Formula & Space group & Functional & Remark & Enthalpy of mixing ΔH$_{mix}$ from the Immm end members Hf$_2$ZrN$_3$ and Hf$_2$TiN$_3$ [meV/atom] \\
\hline
Hf$_4$ZrTiN$_6$ & C2/m, no. 12 & PBE & doubtful: it includes the strain energy of another functional's geometry & 3.769 \\